formula & space group & theory & remark & result \\
\hline
Sn4S5Se2Te & Cm & PET-MAD-S 1.6 (machine-learned potential) & - & VRH shear modulus G 23.20 GPa; Young's modulus E in the Hill approximation 58.93 GPa; polycrystalline Poisson's ratio ν (Hill average) 0.270; v$_{L}$ (polycrystal) 3.861 km/s; v$_{t}$ (polycrystal) 2.168 km/s; θ$_{D}$ from the mean sound velocity 243.1 K \\
HfTiGe$_{2}$ & Amm2 & DFT-PBE & doubtful: it includes the strain energy of another functional's geometry & formation energy from the elements -0.44 eV atom⁻¹ \\